With PBEsol, we obtain for the (100) surface of Nb2VSi2 [P4/mbm] (13.0 Å film) a surface energy per unit area of 2.8 J/m2.
With HSE06, we obtain for LaCu$_2$P$_2$ [#139] a N(E) within ~0.2 eV of E$_F$ of 0.255 states/eV per atom.
With r2SCAN, we obtain for a (001)-oriented surface of GdBiO$_4$ [#14] (11.6-Å-thick slab) a surface energy per unit area of 1.2 J/m2.
With r2SCAN+SOC, we obtain for YRhBi2 [P4/nmm] an atomic volume of 25 Å^3/atom.
Calculations on a Sb$_\text{Al}^{×}$ center in Ti$_{10}$Al$_3$Sb$_3$ [#189] (32-atom supercell, elemental reference states) with r2SCAN+SOC yield a defect formation enthalpy ΔH$_f$ of -0.6 eV.
With HSE06, we obtain for a (100)-oriented surface of Ti$_4$Mo [#87] (3.6-Å-thick slab) a calculated bandgap of 0.0 eV.
Calculations on the (10-10) surface of Mg6PtGa2 [P-62m] (20.1 Å film) with r2SCAN yield a N(E) within ~0.2 eV of E$_F$ of 0.385 states/eV per atom.
Calculations on a (101) film of Fe3Pt2Pd (about 10 Å thick ({301} on the underlying tetragonal axes)) with HSE06 yield an electron work function of 4.3 eV.
With HISS, we obtain for MgFeRhPt [F-43m] a magnetization M of 1.2 Bohr magnetons per atom.
With HSE06, we obtain for Ba$_2$Sr$_8$Mg [#123] a N(E) within ~0.4 eV of E$_F$ of 1.224 states/eV per atom.
With SevenNet-0 (machine-learned potential), we obtain for a (100)-oriented surface of Rh$_4$Ni$_5$ [#139] (15.5-Å-thick slab) a surface energy per unit area of 2.3 J/m2.
Calculations on Ni$_2$SnSb [#57] with HSE06 (remark: doubtful: it includes the strain energy of another functional's geometry) yield an E$_{form}$ of -0.3 eV per atom.